1. amorphous indium zinc oxide with an atomic In:Zn ratio of 1:1, H atom (neighbours Zn at 1.58 Å (which has 3 O), Zn at 1.88 Å (2 O); nearest O at 2.79 and 2.97 Å) at an O vacancy holding one H (charge -1; as H on metal; the missing O was bonded to 1 In and 2 Zn; nearest metals Zn at 1.8 Å, In at 2.4 Å, Zn at 2.4 Å, In at 3.4 Å and Zn at 3.7 Å): LAK on r2SCAN geometries (remark: such values missed their lab check, which had only other elements; a learned potential made the glass; it may ionize in a larger cell; metals trap two of the electrons, and in HSE06 such forms are almost never as stable as charge +1) ²H QCC (C_Q) 0.059 MHz, EFG asymmetry parameter η 0.52
2. wurtzite AlN (P63mc), Sb on N's site, net spin 0 μB at charge +6 and 1 μB at charge +5: HISS (remark: one charge is never the lowest (negative U); an unsure charge correction; this method missed its lab check) trap level E_t − E_v (+6/+5) 1.37 eV, trap depth E_c − E_t (+6/+5) 5.25 eV
3. clean (110) surface of InAs, C atom (in C6H14N; bonded to H, N and 2 C; one of 2 alike) of the adsorbed product of the step SiH3(NiPr2) → SiH3* + NiPr2*, areal coverage of 0.64 per square nanometer: HSE06 ΔSCF on r2SCAN+rVV10 geometries (remark: its lab check passed, but had no case like this; the product may have lower forms) C 1s BE (vs. E_vac of the adsorbate-free surface, one-point calibration to experiment) 289.68 eV
4. β-Si₃N₄(0001) surface terminated with 6.0 NH₂ and 6.0 NH per nm², band of the antisymmetric N-H stretch of hydrogen-bonded NH2 bonded to Si (one mode per cell) at the reacting site after the step N-H* + N-Hf(NH2)3* → (N)2Hf(NH2)2* + NH3 (earlier: HfCl4 binds at N-H and loses Cl as HCl, then NH3 replaces the grafted group's Cl with NH2, releasing HCl (three times)), slab model with a cell area of 1.5 nm²: PBEsol (remark: such values missed their lab check in r2SCAN+rVV10; the product may have lower forms) ν̃_harm 3373 cm^-1
5. α-quartz SiO₂(101̄0) surface with 7.6 vicinal silanols/nm², band of the O-H stretch of OH bonded to Si (one mode per cell) at the reacting site after the step O-H* + HfCl4 → O-HfCl3* + HCl, slab model with a cell area of 1.3 nm²: PBEsol (remark: such values missed their lab check in r2SCAN+rVV10; the product may have lower forms) ν̃_harm 3695 cm^-1
6. Ir (Fm3̄m), cleavage along a (111) plane doped with Os at Ir sites, 3.91 Os atoms/nm² (1 per 4 primitive surface cells), charge-neutral supercell, cleaved between atomic layers 2.22 Å apart: RPBE on rescaled r2SCAN geometries (remark: not checked against measurements) change in rigid work of separation per Os atom relative to the pure crystal 0.37 eV, ideal cleavage strength (rigid separation, estimated at the opening where the r2SCAN stress peaks) 39.0 GPa, peak traction change Δσ_max/σ_max,0 relative to the pure crystal (estimated at the r²SCAN peak opening) 4.6 %
7. gaseous WH2(PH2)Cp: ωB97M-V//ωB97X-D3(BJ) multiplicity of the most stable spin state 1
8. amorphous In-Ga-Zn oxide (In:Ga:Zn = 1:4:1), O atom (bonded to 1 In, 1 Ga and 1 Zn; 2.90 Å from the defect) at interstitial H (charge -1; as H on metal; nearest metals Ga at 1.7 Å, Zn at 1.9 Å, Ga at 2.5 Å, Ga at 2.6 Å and Ga at 3.2 Å): r2SCAN (remark: such values missed their lab check; a learned potential made the glass; usually not the lowest form at this charge) ¹⁷O QCC (C_Q) 4.22 MHz, EFG asymmetry parameter η 0.86
9. unsupported (0001)-oriented slab of 6 cation layers from the P-3m1 hexagonal polymorph of La₂O₃, 2×2 periodicity, unpassivated, Al substituted for La at 1 per 53 Å² cell in cation layer 2 from the surface, orientation indexed to a = 3.9 Å, b = 3.9 Å, c = 6.1 Å: r2SCAN+rVV10 (remark: not checked against measurements) solution energy (taking up corundum and giving off hexagonal La2O3) 1.223 eV per Al, vacuum-level offset of the doped film minus that of the undoped film (dopant-side face relative to the opposite face) 0.61 eV
10. CH₃CH(CH₂)CH₃ adsorbed on the η2-phase CuAl (001) surface, Al/Cu-terminated, in the b < c < a cell setting, periodic surface cell of 1.23 square nanometres: optB88-vdW//rev-vdW-DF2 (remark: not checked against measurements; the surface itself rearranges; a forced packing, past saturation) E_form per adsorbate (mean, 6.5 nm⁻², reference states CH₄(g), H₂(g)) 2.84 eV
11. Pt adatom on a freestanding 1T-phase ZrSe₂ monolayer: HSE06 (remark: such sites, shapes and spins missed their lab check) shortest Pt–Se interatomic distance at charge -2 2.47 Å, out-of-plane height of Pt above the monolayer's outer atomic plane in the -2 charge state 0.22 Å, Pt Bader charge, charge state -2 -0.62 e
12. single Pt adatom on suspended single-layer 1H-MoS₂ containing one S vacancy in its upper face, at 4% biaxial tension, where the adatom comes to rest from above, 2D periodic sheet model with 80 atoms: r2SCAN+rVV10 highest occupied eigenvalue aligned to the electrostatic vacuum potential on the atom's side -5.76 eV, LUMO level, with the atom-side vacuum level as zero -4.95 eV
13. a-La₂Si₂O₇, reaction Si-O + HCl → Si-Cl + H-O of one molecule with one Si-O bond, reaction at Si in 4-fold O coordination, cleaving a representative 1.69 Å bond to O that is linked to 2 Si and 1 La at 90° and 135° to the cleaved bond: transition-state theory on r2SCAN+rVV10 (remark: not checked against measurements; a learned potential made the glass; other bonds change too; the search is unsure in glasses with a metal; the highest of 3 saddles; leaves out any barrier to the bond's final parting; includes a lasting rearrangement of the glass; no tunnelling or back reaction) lg r at 400 °C (reaction frequency r per bond in s⁻¹, gas uptake equilibrated at 1 bar) -19.5, lg r at 900 °C (reaction frequency r per bond in s⁻¹, gas uptake equilibrated at 1 bar) -8.8
14. decomposition of surface-bound CH₃Cl to surface-bound CH₃ and chlorine adatom on Cu(111): r2SCAN+rVV10//rev-vdW-DF2 (remark: the same calculation in rev-vdW-DF2 missed its lab check) energy barrier for the surface reaction from the adsorbed initial state 0.58 eV, transition-state energy relative to the gas-phase reactant 0.13 eV
15. a-InGaZnO (In:Ga:Zn = 1:1:2), O atom (bonded to 1 In, 1 Ga and 1 Zn; to 2 In, 1 Ga and 1 Zn without the defect; 3.69 Å from the defect) at an O vacancy holding two H (charge 0; as two H on metals; the missing O was bonded to 2 In and 2 Zn; nearest metals Zn at 1.8 Å, In at 2.2 Å, In at 2.4 Å, Zn at 2.6 Å and Ga at 3.3 Å): LAK on r2SCAN geometries (remark: such values missed their lab check; a learned potential made the glass) ¹⁷O QCC (C_Q) 3.40 MHz
16. (001)-oriented polar orthorhombic Hf₀.₅Zr₀.₅O₂ (space group Pca2_1) between short-circuited (111)-oriented copper electrodes, 8 cation planes thick, ordered alloy, fcc Cu strained to fit the film, abrupt single-domain model, polarization counted from cubic fluorite, polarized from bottom to top, with one O moved from the film's outermost layer into the electrode at the bottom interface, one per 79 Å², neutral cell, planes counted from the interface that the polarization points away from: r2SCAN+rVV10 (remark: not checked against measurements; the moved atom left the layer that it was put in) defect-induced band-edge shift in cation plane 1 (referenced to E_F) 0.11 eV, defect-induced band-edge shift in cation plane 2 (referenced to E_F) 0.18 eV, defect-induced band-edge shift in cation plane 3 (referenced to E_F) 0.15 eV, defect-induced band-edge shift in cation plane 4 (referenced to E_F) 0.12 eV, defect-induced band-edge shift in cation plane 5 (referenced to E_F) 0.09 eV, defect-induced band-edge shift in cation plane 6 (referenced to E_F) 0.06 eV
17. h-BN (P6₃/mmc), (Hᵢ–C_B) defect complex, experimental lattice constants, +1 charge state, S = 1/2, approximate C_3v symmetry: HSE06 (remark: this charge is never the stable one) total net spin on boron atoms 0.01 electrons, total net spin on carbon atoms 0.05 electrons, total net spin on hydrogen atoms 0.17 electrons, total net spin on nitrogen atoms 0.77 electrons
18. isolated H adatom on single-layer WS₂: PBEsol (remark: not checked against measurements) E_ads (vs. isolated atom, negative = bound) -0.556 eV
19. CaO (calcium oxide) (Fm3̄m), under [110] uniaxial tensile stress: r2SCAN elastic strain energy per atom under a tensile strain of 15% 145.4 meV per atom
20. the transition state of the gas-phase ligand exchange BBr3 + BCl3 → BBr2Cl + BBrCl2, singlet path, step 2 of 2: ωB97X-D3(BJ) B–Br distance (bond formed in the reaction) 2.02 Å, B–Br Mayer BO (bond made in the reaction) 0.97
21. GaN:Hg (P63mc, [Hg] = 1.2×10²¹ cm⁻³, 2.78% of Ga sites), periodic charge-neutral doping, pristine r2SCAN lattice constants, SOC not included: r2SCAN (remark: not checked against measurements; its carriers are neither clearly free nor bound) ΔE_CBM (doped minus undoped, host cores aligned) -0.030 eV, conduction-band-edge spectral weight after doping 99 %, Hg contribution to the conduction band minimum 2.4 %, conduction band edge spin splitting (minority minus majority) 0.032 eV
22. pre-reactive complex for the protonolysis reaction Ta(OH)Cl₄ + H₂O → Ta(OH)₂Cl₃ + HCl in the gas phase, singlet spin state: r2SCAN-D4//ωB97X-D3(BJ) (remark: not checked against measurements) enthalpy minus the summed enthalpies of the isolated reactants, all at 298 K -72.6 kJ/mol
23. Si–Si bond scission in Si(SiH₃)₂F-SiH₃ (Si cluster model) by aqueous F⁻ in the presence of NH₄⁺, associative mechanism, 3 additional explicit waters, preformed etchant complex at 1 mol/L: ωB97M-V/C-PCM//B3LYP-D4 (remark: this method missed its lab check) G(reactant complex) − G(separated reactants) at 25 °C 10.7 kJ/mol, free energy of the Si–F bond-forming transition state TS1 relative to the isolated reactants at 25 °C 52.7 kJ/mol, ΔG of the first intermediate (adduct) vs. separated reactants at 25 °C 6.9 kJ/mol, G(INT2) − G(separated reactants) at 25 °C (bond broken, new group on the center) 67.7 kJ/mol, ΔG‡ of TS3 for Si–O formation with H transfer at 25 °C, measured from the separated reactants 76.0 kJ/mol, ΔG_PC relative to isolated reactants (T = 25 °C) -85.9 kJ/mol
24. amorphous indium gallium oxide with an atomic In:Ga ratio of 1:1, Ga atom (bonded to 4 O at 1.84 to 1.89 Å), undefected host, quenched structure no. 8: r2SCAN (remark: such values missed their lab check; a learned potential made the glass) ⁷¹Ga NMR quadrupolar coupling parameter C_Q 19.2 MHz, EFG asymmetry parameter η 0.35